[r2SCAN with HSE06's shift] amorphous Ge13Sb8Te79 (remark: a learned potential made the glass): refractive index at 1550 nm = 4.707